Relaxed structures from a DFT study of interstitial N near the interface of SiO2 on Si3N4

They can include metastable forms and reference structures, such as a clean host or a free molecule. Learned potentials proposed many of the starting structures, and made any amorphous part.

A periodic cell (H11N82O75Si97, charge -1), relaxed in r2SCAN:
265
Lattice="11.3 0 0 0 11.3 0 0.0291 0.0511 25.4063" pbc="T T T"
O 6.311 10.142 0.131
Si 6.893 8.627 0.24
N 1.806 6.46 0.327
Si 3.231 9.725 0.3
O 10.528 10.596 0.318
O 8.968 5.944 0.388
N 10.735 7.864 0.413
Si 9.644 2.246 0.672
O 5.002 5.925 0.799
N 4.2 8.363 0.811
O 11.106 2.928 0.903
N 1.687 9.264 0.858
Si 1.176 2.002 1.05
Si 6.131 4.8 1.089
N 3.788 11.145 1.08
N 8.323 3.1 1.282
Si 3.489 3.825 1.326
Si 5.52 10.914 1.276
Si 10.019 6.629 1.408
N 6.277 1.043 1.607
O 2.573 2.532 1.678
N 5.097 3.514 1.73
N 9.27 0.864 1.817
N 6.646 7.969 1.821
Si 1.531 6.124 1.948
Si 10.631 11.127 1.883
N 11.206 5.5 1.981
Si 7.787 1.599 2.066
N 0.688 0.879 2.213
N 2.72 4.958 2.328
N 7.121 5.283 2.429
Si 5.046 8.415 2.368
Si 1.315 9.186 2.559
Si 5.529 2.155 2.725
Si 8.051 3.895 2.795
N 10.993 9.764 2.842
N 5.22 10.056 2.794
Si 7.41 6.928 2.946
N 9.166 7.123 2.89
H 10.278 9.051 2.946
Si 3.768 11.017 2.881
N 1.481 7.535 3.053
N 7.088 2.549 3.401
Si 10.986 4.613 3.442
H 3.636 6.875 3.443
N 2.392 10.177 3.496
N 4.319 1.262 3.631
N 0.884 3.423 3.729
N 9.502 3.84 3.727
N 4.412 7.478 3.669
Si 0.713 1.694 3.827
Si 2.389 4.239 3.847
H 9.731 1.871 4.1
N 10.469 1.275 4.44
Si 9.671 6.721 4.524
N 11.17 5.989 4.621
N 6.833 7.385 4.563
N 2.426 5.667 4.723
Si 1.349 6.915 4.707
N 1.966 1.137 4.89
N 3.435 3.519 4.989
Si 3.53 1.857 5.108
N 8.446 5.556 5.085
Si 5.25 7.197 5.143
Si 1.896 10.71 5.085
H 7.417 2.46 5.19
Si 9.031 4.022 5.449
N 0.332 10.404 5.657
Si 10.286 0.3 5.776
N 9.279 7.777 5.827
N 8.067 2.708 5.944
Si 7.797 6.847 5.903
Si 3.313 4.987 5.961
N 4.883 5.647 5.987
N 1.837 7.705 6.183
N 3.081 10.143 6.212
N 8.916 10.68 6.257
H 10.839 5.019 6.377
H 5.546 10.669 6.417
N 5.066 8.261 6.527
N 4.174 1.531 6.683
N 10.163 4.316 6.651
Si 3.353 8.52 6.759
Si 9.297 9.082 6.877
Si 4.278 11.127 6.974
N 10.745 0.836 7.307
N 2.275 5.175 7.367
Si 5.813 5.253 7.402
N 7.019 6.54 7.37
Si 0.371 10.625 7.372
Si 7.471 2.469 7.537
N 6.069 3.527 7.632
Si 1.81 6.802 7.729
N 7.699 9.145 7.714
Si 7.978 10.88 7.745
Si 6.337 8.12 7.844
N 6.799 0.857 7.91
N 10.76 9.269 7.921
N 1.645 0.195 8.145
Si 4.671 2.551 8.092
N 0.581 3.143 8.232
Si 10.248 3.781 8.236
N 3.15 7.713 8.281
Si 0.543 1.481 8.406
N 8.936 2.686 8.475
Si 1.939 4.056 8.623
N 4.212 10.841 8.694
N 4.905 5.543 8.791
N 3.262 3.097 8.882
N 0.571 6.938 8.94
Si 5.66 0.367 9.244
N 8.89 11.125 9.178
Si 0.205 8.593 9.294
Si 4.291 7.022 9.372
N 5.63 8.133 9.433
Si 2.594 10.948 9.459
Si 9.411 1.429 9.558
N 10.187 4.851 9.577
H 5.234 4.982 9.569
N 5.093 1.861 9.704
N 1.643 9.546 9.857
N 11.089 1.267 9.961
H 9.343 4.788 10.128
N 1.642 4.774 10.163
Si 0.211 5.726 10.214
N 6.471 10.648 10.29
Si 3.564 2.3 10.428
N 2.403 1 10.677
Si 8.05 11.157 10.676
Si 5.807 9.157 10.844
N 8.434 1.566 10.928
N 3.726 6.498 10.892
N 10.833 8.682 10.869
H 8.742 7.03 11.095
Si 2.884 5.023 11.316
Si 0.626 0.876 11.386
Si 1.099 9.229 11.452
N 3.672 3.503 11.706
N 4.352 9.261 11.717
Si 9.931 7.539 11.792
N 11.136 6.252 11.852
O 6.977 8.776 11.963
Si 3.668 7.741 12.08
N 0.891 10.688 12.27
N 8.638 10.784 12.265
N 1.957 8.036 12.368
Si 9.032 1.204 12.466
N 10.745 1.616 12.597
O 2.205 5.41 12.747
Si 1.145 6.617 12.944
O 5.596 4.737 13.093
Si 7.367 9.961 13.061
N 6.006 11.019 13.178
Si 4.476 3.558 13.294
N 9.602 8.175 13.348
N 4.667 7.152 13.364
O 7.946 1.77 13.539
H 10.195 8.977 13.548
O 5.296 2.223 13.626
Si 4.63 10.018 13.62
O 3.214 10.845 13.628
Si 1.636 10.675 13.809
Si 5.923 6.117 13.894
Si 6.47 1.183 13.959
O 7.431 6.805 13.963
N 4.851 8.35 14.128
Si 0.05 1.856 14.158
O 1.017 3.14 14.301
O 0.965 0.598 14.594
O 3.492 3.761 14.614
O 0.924 6.823 14.557
Si 8.398 8.008 14.568
O 1.226 9.395 14.69
N 7.582 9.518 14.729
O 10.148 1.958 15.224
O 5.819 5.643 15.438
O 6.672 0.768 15.522
Si 2.161 3.326 15.451
Si 1.488 8.034 15.504
N 4.837 10.142 15.583
Si 4.51 8.497 15.787
Si 6.474 10.464 15.84
O 9.159 7.824 15.987
O 3.022 7.869 15.993
O 2.387 1.909 16.259
O 1.491 4.408 16.516
Si 10.21 1.903 16.832
O 10.405 5.79 16.886
Si 6.17 6.259 16.881
O 5.487 7.734 16.875
O 0.736 8.204 16.93
O 0.108 0.951 17.328
O 8.756 1.455 17.327
Si 9.252 6.856 17.267
Si 1.719 0.884 17.374
Si 0.134 4.662 17.413
O 7.732 6.266 17.356
O 10.525 3.34 17.46
O 6.706 10.256 17.456
O 1.976 10.551 17.473
O 5.456 5.223 17.859
Si 1.21 9.241 18.099
O 4.768 2.825 18.36
O 7.375 3.38 18.581
O 4.488 0.18 18.719
O 2.343 1.542 18.724
Si 8.033 1.896 18.692
O 9.648 7.553 18.7
Si 5.862 3.963 18.754
O 11.114 9.738 18.767
Si 6.006 10.911 18.758
O 0.491 5.048 18.932
O 6.827 0.945 19.108
Si 3.913 1.655 19.096
O 2.098 8.388 19.193
Si 10.002 8.88 19.573
O 9.143 1.63 19.837
O 8.611 9.646 19.853
O 6.09 9.93 20.058
O 5.784 4.592 20.242
O 3.855 6.542 20.196
Si 0.731 4.951 20.517
Si 2.522 7.45 20.462
O 3.974 2.13 20.646
O 1.843 3.789 20.717
O 1.333 6.418 20.919
Si 7.436 9.88 20.956
Si 4.853 5.605 21.091
O 10.657 8.759 21.071
Si 9.032 1.028 21.337
O 10.668 4.545 21.357
Si 3.155 3.234 21.487
O 10.324 0.104 21.642
O 7.761 11.337 21.634
O 2.91 8.429 21.71
O 3.982 4.55 21.973
O 5.791 6.555 21.983
O 7.331 8.706 22.068
Si 10.894 9.978 22.143
O 8.968 2.417 22.177
O 1.175 10.269 22.376
Si 10.076 3.554 22.534
O 2.695 2.433 22.792
Si 6.831 7.388 22.886
O 11.318 2.655 23.024
Si 2.227 9.186 22.952
O 8.097 6.443 23.27
O 10.168 9.475 23.495
Si 1.453 2.91 23.676
O 1.482 4.596 23.733
O 9.402 4.34 23.786
O 1.298 8.131 23.773
O 3.699 6.54 24.001
O 3.26 9.803 24.054
N 6.135 7.772 24.403
Si 8.339 5.357 24.462
Si 2.561 5.493 24.566
H 9.533 1.8 24.715
O 1.56 1.854 24.905
O 6.921 4.752 25.023
Si 4.719 7.165 25.135
Si 9.984 9.277 25.08
O 3.377 4.228 25.181
O 8.462 8.904 25.341
Si 1.09 7.982 25.364

A periodic cell (H11N82O75Si97, charge -1), relaxed in r2SCAN:
265
Lattice="11.3 0 0 0 11.3 0 0.0291 0.0511 25.4063" pbc="T T T"
O 6.308 10.158 0.136
Si 6.87 8.635 0.235
O 9.009 5.913 0.346
N 1.805 6.489 0.343
Si 3.213 9.749 0.313
O 10.502 10.593 0.331
N 10.72 7.874 0.42
Si 9.637 2.256 0.696
O 4.999 5.939 0.781
N 4.191 8.381 0.807
O 11.087 2.955 0.942
N 1.677 9.281 0.884
Si 1.155 2.02 1.055
Si 6.131 4.814 1.076
N 3.783 11.159 1.095
N 8.304 3.103 1.28
Si 3.483 3.835 1.314
Si 5.516 10.922 1.286
Si 10.02 6.618 1.401
N 6.272 1.051 1.617
O 2.57 2.535 1.644
N 5.095 3.524 1.714
N 9.271 0.876 1.843
N 6.639 7.971 1.818
Si 10.629 11.129 1.897
N 11.217 5.507 1.985
Si 1.537 6.137 1.965
Si 7.779 1.606 2.08
N 0.684 0.887 2.219
N 2.724 4.961 2.333
N 7.126 5.291 2.417
Si 5.041 8.418 2.372
Si 1.319 9.194 2.588
Si 5.523 2.17 2.727
Si 8.053 3.902 2.799
N 5.219 10.058 2.799
Si 7.415 6.932 2.944
N 9.17 7.11 2.89
N 10.995 9.772 2.866
Si 3.77 11.026 2.898
H 10.281 9.058 2.972
N 1.494 7.542 3.077
N 7.08 2.564 3.408
Si 11.001 4.603 3.44
H 3.646 6.873 3.458
N 2.403 10.18 3.518
N 4.321 1.273 3.64
N 0.903 3.417 3.732
N 9.515 3.829 3.717
N 4.429 7.47 3.676
Si 0.728 1.687 3.851
Si 2.406 4.238 3.858
H 9.723 1.751 4.133
N 10.511 1.25 4.506
Si 9.694 6.715 4.531
N 11.193 5.982 4.623
N 6.852 7.359 4.572
N 2.449 5.665 4.735
Si 1.369 6.911 4.733
N 1.982 1.125 4.912
N 3.446 3.513 5.005
Si 3.542 1.851 5.137
N 8.49 5.539 5.109
Si 1.926 10.696 5.122
H 7.415 2.47 5.207
Si 5.266 7.18 5.152
Si 9.07 3.995 5.451
N 0.393 10.365 5.736
N 9.303 7.777 5.837
Si 10.379 0.278 5.861
Si 7.828 6.829 5.911
N 8.078 2.705 5.954
Si 3.323 4.978 5.98
N 4.896 5.633 6.011
N 1.868 7.687 6.218
N 3.107 10.125 6.244
N 8.983 10.681 6.309
H 10.93 4.924 6.358
H 5.559 10.687 6.406
N 5.088 8.247 6.536
N 10.241 4.232 6.631
N 4.179 1.52 6.715
Si 3.379 8.507 6.803
Si 9.36 9.072 6.914
Si 4.295 11.111 7.012
N 10.873 0.807 7.376
N 2.28 5.161 7.381
Si 5.829 5.231 7.423
N 7.041 6.516 7.372
Si 0.483 10.595 7.473
Si 7.497 2.453 7.55
N 6.092 3.506 7.662
N 7.735 9.131 7.732
Si 1.826 6.788 7.761
Si 6.371 8.101 7.813
Si 8.018 10.871 7.767
N 6.831 0.845 7.933
N 10.804 9.251 7.982
Si 4.694 2.525 8.125
Si 10.313 3.723 8.231
N 0.643 3.095 8.289
N 3.187 7.671 8.322
N 1.729 0.109 8.361
Si 0.643 1.424 8.531
N 8.966 2.666 8.48
Si 1.976 4.045 8.646
N 4.287 10.772 8.708
N 4.928 5.509 8.825
N 3.313 3.118 8.915
N 0.586 6.929 8.969
N 8.925 11.133 9.2
Si 5.686 0.332 9.255
Si 4.321 6.977 9.42
N 5.681 8.065 9.41
Si 0.251 8.586 9.366
Si 9.424 1.443 9.599
N 10.236 4.803 9.57
H 5.24 4.916 9.584
N 5.087 1.812 9.74
Si 2.767 10.824 9.762
N 1.698 9.443 9.923
N 11.075 1.284 10.031
H 9.339 4.848 10.031
N 1.686 4.798 10.181
Si 0.231 5.712 10.213
N 6.53 10.588 10.266
Si 3.553 2.303 10.457
Si 5.95 9.071 10.749
Si 8.085 11.151 10.681
N 2.33 1.122 10.756
N 10.893 8.7 10.95
N 8.416 1.559 10.97
N 3.84 6.454 10.997
H 8.794 7.044 11.06
Si 0.636 0.926 11.44
Si 2.903 5.007 11.353
Si 1.188 9.258 11.535
N 3.639 10.35 11.471
N 3.678 3.503 11.73
N 4.481 9.087 11.707
N 11.155 6.248 11.848
Si 9.962 7.552 11.798
O 7.007 8.706 11.946
Si 3.735 7.598 12.268
N 0.87 10.728 12.346
N 8.641 10.755 12.273
Si 9.027 1.179 12.505
N 2.046 8.028 12.455
N 10.704 1.657 12.635
O 2.226 5.43 12.787
O 5.617 4.757 12.934
Si 1.136 6.623 12.944
Si 7.306 9.97 12.985
N 5.991 11.131 12.97
Si 4.346 10.522 13.09
Si 4.505 3.585 13.27
N 9.596 8.183 13.349
H 10.123 9.039 13.496
O 5.364 2.291 13.624
O 7.992 1.661 13.686
N 4.665 7.084 13.676
O 3.11 0.09 13.81
Si 6.449 1.171 13.932
Si 6.002 5.994 13.9
O 7.459 6.759 13.917
Si 1.577 10.851 13.9
O 1.202 3.061 14.141
Si 0.022 1.962 14.167
O 0.772 6.887 14.516
Si 8.365 8.002 14.52
O 3.571 3.805 14.636
N 7.449 9.461 14.625
O 0.672 0.585 14.735
O 1.399 9.47 14.702
N 4.703 9.625 14.723
Si 4.454 8.005 15.123
O 10.236 2.423 15.256
O 6.128 5.208 15.328
O 6.307 0.558 15.442
Si 2.207 3.318 15.397
Si 1.476 8.046 15.433
Si 6.112 10.222 15.536
O 3.006 7.642 15.736
O 9.064 7.858 15.98
O 2.367 1.909 16.241
O 5.561 7.487 16.247
O 1.434 4.378 16.425
Si 6.245 6.067 16.687
Si 10.194 2.104 16.834
O 10.416 5.822 16.816
O 0.811 8.23 16.895
O 8.695 1.633 17.125
Si 9.233 6.847 17.223
O 5.97 9.99 17.164
O 11.312 1.043 17.297
O 7.739 6.19 17.323
Si 1.62 0.945 17.362
Si 0.152 4.724 17.402
O 1.899 10.621 17.469
O 10.527 3.433 17.669
O 5.398 5.231 17.75
Si 1.178 9.284 18.082
O 4.6 2.863 18.329
Si 7.895 1.825 18.501
O 6.782 0.708 18.622
O 7.191 3.286 18.559
Si 5.751 10.796 18.551
O 2.196 1.618 18.73
Si 5.726 3.975 18.697
O 9.62 7.53 18.661
O 11.047 9.729 18.713
O 4.316 0.218 18.753
O 0.591 5.215 18.872
Si 3.767 1.702 19.101
O 2.059 8.461 19.204
Si 9.938 8.874 19.527
O 8.968 1.525 19.671
O 8.523 9.616 19.748
O 5.988 9.866 19.874
O 5.676 4.647 20.163
O 3.801 6.611 20.208
Si 0.712 5.033 20.473
Si 2.473 7.524 20.479
O 3.896 2.17 20.645
O 1.81 3.863 20.694
Si 7.315 9.874 20.811
O 1.286 6.492 20.946
O 10.567 8.775 21.037
Si 4.797 5.649 21.075
Si 8.916 1.016 21.204
O 10.629 4.579 21.256
O 7.608 0.056 21.461
Si 3.096 3.288 21.489
O 10.189 0.087 21.579
O 2.864 8.504 21.722
O 8.934 2.434 21.997
O 3.946 4.588 21.969
O 5.773 6.552 21.97
O 7.225 8.74 21.973
Si 10.802 9.989 22.119
Si 10.019 3.575 22.422
O 1.081 10.295 22.361
O 2.624 2.485 22.786
Si 6.792 7.431 22.856
O 11.258 2.703 22.967
Si 2.162 9.247 22.965
O 8.08 6.519 23.261
O 10.108 9.492 23.489
Si 1.375 2.95 23.668
O 9.312 4.351 23.661
O 1.427 4.631 23.754
O 1.262 8.175 23.792
O 3.667 6.561 23.994
O 3.198 9.865 24.064
Si 8.324 5.388 24.417
N 6.101 7.808 24.379
Si 2.532 5.515 24.572
H 9.551 1.816 24.73
O 1.474 1.884 24.889
O 6.917 4.785 25.004
Si 4.697 7.181 25.125
Si 9.96 9.278 25.082
O 3.355 4.25 25.171
O 8.441 8.887 25.338
Si 1.077 8.006 25.386

A periodic cell (H11N82O75Si97, charge -1), relaxed in r2SCAN:
265
Lattice="11.3 0 0 0 11.3 0 0.0291 0.0511 25.4063" pbc="T T T"
O 6.309 10.14 0.142
Si 6.889 8.623 0.247
N 1.803 6.463 0.342
Si 3.225 9.722 0.307
O 10.523 10.589 0.306
O 8.976 5.927 0.386
N 10.729 7.86 0.419
Si 9.636 2.248 0.672
O 5.003 5.922 0.802
N 4.196 8.36 0.82
O 11.095 2.933 0.91
N 1.682 9.262 0.867
Si 1.167 2.007 1.046
Si 6.131 4.796 1.091
N 3.782 11.142 1.087
N 8.316 3.099 1.292
Si 3.484 3.826 1.329
Si 5.515 10.911 1.285
Si 10.013 6.623 1.414
N 6.272 1.04 1.615
O 2.564 2.534 1.676
N 5.093 3.511 1.733
N 9.264 0.859 1.807
N 6.641 7.968 1.832
Si 10.626 11.123 1.871
N 11.203 5.502 1.996
Si 1.527 6.126 1.961
Si 7.783 1.595 2.071
N 0.681 0.878 2.207
N 2.718 4.958 2.336
N 7.116 5.28 2.437
Si 5.04 8.414 2.377
Si 1.308 9.186 2.566
Si 5.524 2.153 2.73
Si 8.045 3.891 2.806
N 10.984 9.766 2.84
N 5.212 10.054 2.803
N 9.157 7.115 2.902
H 10.27 9.053 2.946
Si 3.759 11.015 2.887
Si 7.401 6.924 2.958
N 1.474 7.537 3.069
N 7.084 2.543 3.411
Si 10.981 4.614 3.455
H 3.622 6.884 3.455
N 2.383 10.177 3.504
N 4.309 1.262 3.634
N 0.878 3.421 3.736
N 9.496 3.84 3.741
N 4.405 7.476 3.679
Si 0.706 1.689 3.824
Si 2.383 4.239 3.852
H 9.726 1.877 4.096
N 10.458 1.271 4.434
Si 9.66 6.719 4.54
N 11.161 5.991 4.639
N 6.821 7.374 4.58
N 2.415 5.666 4.73
Si 1.341 6.917 4.725
N 1.955 1.133 4.894
N 3.428 3.519 4.996
Si 3.519 1.856 5.109
N 8.439 5.55 5.106
Si 1.885 10.706 5.094
H 7.413 2.456 5.208
Si 5.235 7.197 5.158
Si 9.029 4.018 5.465
N 0.316 10.402 5.66
Si 10.27 0.305 5.775
N 9.263 7.773 5.847
Si 7.783 6.837 5.922
N 8.062 2.706 5.963
Si 3.296 4.984 5.97
N 4.859 5.654 6.02
N 1.838 7.699 6.208
N 3.066 10.133 6.227
N 8.905 10.679 6.266
H 10.845 5.001 6.394
H 5.541 10.671 6.401
N 5.053 8.265 6.544
N 4.167 1.527 6.682
N 10.163 4.302 6.668
Si 3.344 8.514 6.798
Si 9.284 9.082 6.892
Si 4.272 11.122 6.964
N 10.729 0.852 7.302
N 2.256 5.168 7.37
Si 5.782 5.261 7.439
N 6.998 6.539 7.392
Si 0.348 10.634 7.371
Si 7.46 2.48 7.554
N 6.053 3.534 7.647
Si 1.804 6.794 7.748
N 7.684 9.15 7.731
Si 6.321 8.121 7.845
Si 7.969 10.888 7.753
N 6.788 0.864 7.908
N 10.745 9.285 7.941
N 1.624 0.202 8.133
Si 4.658 2.548 8.092
N 0.573 3.151 8.28
Si 10.24 3.787 8.262
N 3.151 7.684 8.323
Si 0.521 1.486 8.416
N 8.917 2.701 8.51
Si 1.94 4.067 8.641
N 4.204 10.834 8.685
N 4.884 5.534 8.849
N 3.25 3.091 8.878
N 0.553 6.953 8.939
Si 5.649 0.369 9.228
N 8.867 11.148 9.192
Si 0.21 8.61 9.309
N 5.615 8.123 9.436
Si 2.578 10.956 9.435
Si 4.279 7.009 9.455
Si 9.388 1.447 9.598
N 10.201 4.854 9.601
H 5.239 4.968 9.612
N 5.079 1.854 9.706
N 1.658 9.549 9.861
N 11.07 1.258 9.971
N 1.69 4.843 10.166
H 9.355 4.824 10.152
Si 0.222 5.748 10.221
N 6.457 10.636 10.265
Si 3.544 2.297 10.422
N 2.389 0.991 10.647
Si 8.031 11.159 10.689
Si 5.818 9.142 10.799
N 10.869 8.693 10.893
N 8.416 1.561 10.981
N 3.846 6.508 11.045
H 8.757 7.069 11.054
Si 0.617 0.849 11.387
Si 2.909 5.038 11.364
Si 1.153 9.207 11.473
N 3.645 3.479 11.708
N 4.36 9.24 11.737
N 11.131 6.268 11.847
Si 9.932 7.56 11.789
O 6.935 8.752 11.945
N 0.912 10.671 12.282
N 8.615 10.745 12.267
Si 3.78 7.674 12.353
N 2.019 8.009 12.382
Si 9.029 1.158 12.509
N 10.739 1.58 12.607
O 2.179 5.404 12.778
O 5.622 4.709 12.895
Si 1.13 6.631 12.941
Si 7.293 9.958 13.028
N 6.006 11.147 13.003
Si 4.463 10.402 13.076
Si 4.51 3.555 13.259
N 9.563 8.191 13.336
O 3.185 0.102 13.359
H 10.135 9.006 13.539
O 7.997 1.678 13.663
O 5.358 2.268 13.681
N 4.67 7.006 13.741
Si 1.715 10.793 13.794
Si 5.998 5.939 13.9
O 7.46 6.731 13.892
Si 6.471 1.17 13.991
Si 0.063 1.87 14.153
O 1.116 3.088 14.21
N 4.362 9.41 14.372
O 0.807 6.926 14.509
Si 8.342 7.968 14.525
O 0.877 0.561 14.648
O 3.544 3.796 14.588
N 7.423 9.436 14.662
O 1.562 9.462 14.672
O 10.189 2.115 15.22
O 6.229 5.076 15.283
Si 4.52 8.001 15.266
Si 2.213 3.314 15.4
Si 1.584 8.038 15.441
O 6.474 0.577 15.507
O 3.052 7.515 15.823
N 4.731 9.726 15.818
Si 6.34 10.261 15.855
O 9.072 7.836 15.969
O 2.44 1.899 16.215
O 5.71 7.342 16.254
O 1.497 4.363 16.462
Si 6.375 5.928 16.65
Si 10.213 2.005 16.824
O 10.547 5.888 16.818
O 0.841 8.287 16.858
Si 9.299 6.835 17.213
O 0.122 1.072 17.326
O 8.759 1.494 17.267
O 7.875 6.051 17.286
Si 1.73 0.943 17.366
Si 0.176 4.697 17.381
O 10.47 3.444 17.478
O 6.617 10.123 17.469
O 1.966 10.625 17.497
O 5.525 5.136 17.74
Si 1.229 9.289 18.075
O 4.793 2.795 18.371
O 7.386 3.333 18.633
O 2.353 1.611 18.711
Si 8.037 1.848 18.661
Si 5.881 3.94 18.738
O 9.638 7.55 18.654
O 11.098 9.733 18.717
O 4.465 0.164 18.761
Si 5.967 10.852 18.758
O 0.555 5.069 18.9
O 6.845 0.866 19.026
Si 3.917 1.653 19.113
O 2.087 8.429 19.192
Si 9.997 8.874 19.536
O 9.156 1.558 19.791
O 8.601 9.626 19.841
O 6.072 9.908 20.084
O 5.774 4.647 20.186
O 3.849 6.573 20.175
Si 2.515 7.479 20.447
Si 0.745 4.969 20.493
O 3.977 2.138 20.66
O 1.849 3.807 20.722
O 1.331 6.439 20.906
O 10.661 8.76 21.037
Si 7.436 9.871 20.953
Si 4.851 5.638 21.062
Si 9.039 1.014 21.31
O 10.674 4.559 21.322
Si 3.163 3.255 21.488
O 10.324 0.094 21.648
O 7.761 11.336 21.616
O 2.91 8.435 21.713
O 3.998 4.572 21.951
O 5.788 6.577 21.97
O 8.98 2.424 22.116
O 7.344 8.713 22.083
Si 10.889 9.961 22.131
O 1.166 10.258 22.381
Si 10.077 3.565 22.496
O 2.705 2.466 22.802
Si 6.827 7.395 22.887
O 11.319 2.671 23.001
Si 2.224 9.183 22.957
O 8.089 6.444 23.275
O 10.163 9.446 23.483
Si 1.446 2.928 23.669
O 1.471 4.612 23.74
O 9.39 4.338 23.754
O 1.299 8.126 23.782
O 3.693 6.543 24.008
O 3.253 9.802 24.062
N 6.13 7.773 24.408
Si 8.339 5.351 24.455
Si 2.555 5.499 24.575
H 9.525 1.814 24.71
O 1.543 1.867 24.897
O 6.923 4.747 25.026
Si 4.716 7.164 25.141
Si 9.979 9.267 25.072
O 3.37 4.233 25.186
O 8.457 8.898 25.345
Si 1.085 7.981 25.372
